When hafnium antimonide (Hf₂Sb) [I4/mmm] is calculated with r2SCAN, the electronic DOS in a window of about ±0.4 eV centered on the Fermi energy is 0.669 states/eV per atom.
When rubidium oxide (RbO₈) [P-1] is calculated with v2-sregTM, the electronic DOS in a window of about ±0.4 eV centered on the Fermi energy is 0.317 states/eV per atom.
When Ge substituting for Al in Ag-Al compound Ag₇Al [P4/mmm] (1/4 substitution) is calculated with r2SCAN, the electronic DOS in a window of about ±0.4 eV centered on the Fermi energy is 0.280 states/eV per atom.
We ran HSE12s on the Zr-Ti-Mo-Cu compound ZrTiMoCu [F-43m] and found that its electronic DOS in a window of about ±0.4 eV centered on the Fermi energy is 0.625 states/eV per atom.